{"compound": "GaAs", "system": "H_i–V_Ga center, charge 0, spin 1, about Cs symmetry, nucleus: As with 3 Ga at 2.44 to 2.47 Å, 3.68 Å from the atom with the most spin", "method": "PBEsol on HSE06 geometries", "remark": "the ground state is unsure; not a gapped ground state in this method; the isotropic part lacks core polarization; in a test radical the isotropic part was over 25% off the all-electron value", "Fermi contact hyperfine constant of ⁷⁵As [MHz]": 103, "⁷⁵As dipolar hyperfine coupling A_dip (A∥ = A_iso + 2A_dip) [MHz]": 16.8}